First-principles data

Q: What does MACE-MPA-0 (machine-learned potential) give for Mo_Nb in NbRhCu4 [F-43m] (1 in 4)?
A: The ΔE_sub is 1.3 eV.

Q: What does SOGGA give for Mg3RuPd2Ge3 [P-62m]?
A: The volume is 16 Å3/atom.